DFT results

| Compound | Space group | System | Functional | Remark | Result |
|---|---|---|---|---|---|
| zinc thiochromite | I4₁/amd | Sb_S defect, sublattice concentration 1/16 | LDA | - | total spin moment per cell 22.95 μ_B; largest on-site spin moment 3.252 μ_B |
| GaAlN₂ | P3m1 | neutral Vac_Al defect (site 2 of 3), 48 atoms per supercell | PBE | doubtful: the moment doesn't fit the electron count, so bands are partly filled on this k-mesh | total spin moment per cell 2.095 μ_B; largest on-site spin moment 0.420 μ_B |
| Ba₂SnTiO₆ | Fm-3m | neutral Ti_Ba defect, 30 atoms per supercell | PBE+U | - | total spin moment per cell 2 μ_B; largest on-site spin moment 1.070 μ_B |
| Ge₇Si₅ | P3m1 | P_Si defect (site 5 of 5), doped with 5% phosphorus | r2SCAN | doubtful: the moment doesn't fit the electron count, so bands are partly filled on this k-mesh | total spin moment per cell 0.558 μ_B; largest on-site spin moment 0.043 μ_B |
| WMoSTe₃ | P3m1 | neutral Vac_Te defect (site 3 of 3), 24 atoms per supercell | rVV10 | doubtful: the moment doesn't fit the electron count, so bands are partly filled on this k-mesh | total spin moment per cell 1.554 μ_B; largest on-site spin moment 0.345 μ_B |
| Hf2ZrTiO8 | P-4m2 | P substituting for O (next to 2 Hf and 1 Ti), 1 in 16 | HSEsol | doubtful | total spin moment per cell 0.500 μ_B; largest on-site spin moment 0.149 μ_B |
| Ga8Se5S3 | - | neutral Ga vacancy (site 1 of 8) in a sheet, 32-atom cell | PBEsol | doubtful | total spin moment per cell 0.333 μ_B; largest on-site spin moment 0.054 μ_B |
| CdZnTe₂ | P3m1 | Li_Cd defect, 11.1% Li doping, -0.5% biaxial strain in the (0001) plane | PBE+D3 | doubtful | total spin moment per cell 0.001 μ_B; largest on-site spin moment 0.000 μ_B |
| Si2N2O | Cmc21 | neutral N vacancy, 30-atom cell | PBE+D3 | - | total spin moment per cell 1 μ_B; largest on-site spin moment 0.144 μ_B |
| Zr2GeSiO8 | I-4 | neutral Zr vacancy (site 1 of 2), 24-atom cell | PBE | - | total spin moment per cell 3.999 μ_B; largest on-site spin moment 0.631 μ_B |
| indium gallium zinc oxide | R3m | neutral Vac_Ga defect, 28 atoms per supercell | LDA | - | total spin moment per cell 3 μ_B; largest on-site spin moment 0.371 μ_B |
| AlF3 | Pm-3m | Zn substituting for Al, 25% Zn | PBE | - | total spin moment per cell 1 μ_B; largest on-site spin moment 0.144 μ_B |
| AlInN2 | R3m | C substituting for N (next to 3 Al and 1 In), 25% C | PBEsol | doubtful | total spin moment per cell 0.162 μ_B; largest on-site spin moment 0.090 μ_B |
| ZnNi3O4 | R-3m | Ga substituting for Ni, 1 in 12 | PBE | doubtful: the moment doesn't fit the electron count, so bands are partly filled on this k-mesh | total spin moment per cell 1.474 μ_B; largest on-site spin moment 1.318 μ_B |
| Cs2SiAs2 | Ibam | neutral As-on-Si antisite, 30-atom cell | PBEsol | - | total spin moment per cell 0.998 μ_B; largest on-site spin moment 0.064 μ_B |
| Mg₂SnZn₃S₃Se₃ | P31m | Sb_Se defect, sublattice concentration 1/9 | HSE06 | doubtful | total spin moment per cell 1 μ_B |
| Li6CoCl8 | I4/mmm | Ni substituting for Li, 1 in 12 | PBEsol | - | total spin moment per cell 6.999 μ_B; largest on-site spin moment 2.295 μ_B |
| K2NiF4 | I4/mmm | neutral K interstitial, 28-atom cell | revPBE | doubtful | total spin moment per cell 0.065 μ_B; largest on-site spin moment 1.416 μ_B |
| InAl₂N₃ | Cmc2₁ | Zn_Al defect (site 2 of 2), sublattice concentration 1/8 | LDA | doubtful | total spin moment per cell 0.173 μ_B; largest on-site spin moment 0.030 μ_B |
| LiScCoH5 | P4/nmm | Ti substituting for Sc, 1 in 4 | PBE | doubtful: the moment doesn't fit the electron count, so bands are partly filled on this k-mesh | total spin moment per cell 0.704 μ_B; largest on-site spin moment 0.184 μ_B |
| NaPt₂Se₃ | P6₃mc | neutral Na_Pt defect (6-fold site), 24 atoms per supercell | PBEsol | doubtful: the moment doesn't fit the electron count, so bands are partly filled on this k-mesh | total spin moment per cell 0.778 μ_B; largest on-site spin moment 0.148 μ_B |
| Na2FeCoF6 | C2/m | neutral F vacancy (next to 2 Co), 30-atom cell | AM05 | - | total spin moment per cell 20 μ_B; largest on-site spin moment 3.724 μ_B |
| Hf₅SiN₈ | F-43m | Al_Hf defect (6-fold site), doped with 20% aluminum | WC | doubtful: the moment doesn't fit the electron count, so bands are partly filled on this k-mesh | total spin moment per cell 0.844 μ_B; largest on-site spin moment 0.140 μ_B |
| GaAlO₃ | R32 | neutral Vac_Al defect, 40 atoms per supercell | LDA | - | total spin moment per cell 3 μ_B; largest on-site spin moment 0.492 μ_B |